With DFT-HSE06, we obtain for Ti3N2S3 (space group Cmcm) a ΔHf of -1.27 eV per atom.
Calculations on the (301) surface of orthorhombic Ru2RhGe3 (space group P212121) with DFT-r2SCAN yield a vacuum work function of 5.05 eV.
Calculations on CdZnS2 (space group Cmmm) with DFT-HSE06 yield a theoretical band gap Eg of 2.72 eV.
With DFT-r2SCAN, we obtain for the (116) surface of PdSn2 (space group I41/acd) a vacuum work function of 4.44 eV.
With r2SCAN+D3, we obtain for triclinic K(HNO3)2(NO3) (space group P1) a modulus of rigidity (G) of 6 GPa and a Young's modulus of 17 GPa.
With r2SCAN+D4, we obtain for trigonal GaAl2Se3 (space group P-3) a bulk modulus B0 of 28 GPa.
Calculations on monoclinic LiBiO2(OH)2 (space group C2/m) with the RPA on parting layers (on PBEsol's orbitals, with r2SCAN+D4's spacing and relaxation) yield an ACFDT-RPA exfoliation energy E_exf of 37.7 meV/Å^2.
Calculations on the (100) surface of cubic RbWO3 (space group Pm-3m) with DFT-r2SCAN yield a surface energy of 0.89 J m-2.
With DFT-r2SCAN, we obtain for MnFe6Al3 (space group P21/m) a modulus of rigidity (G) of 67 GPa and a Young's modulus of 171 GPa.
Calculations on trigonal Au2Sc3Ta2N4 (space group P-3m1) (spin-restricted) with r2SCAN+rVV10 yield a ΔHf of -1.50 eV per atom.
Calculations on monoclinic Ca4V2O9 (space group P21/m) with r2SCAN+U yield a bulk modulus B0 of 64 GPa.
Calculations on tetragonal ZrAu (space group P4mm) with DFT-r2SCAN yield a volume per atom of 20.0 Å³/atom.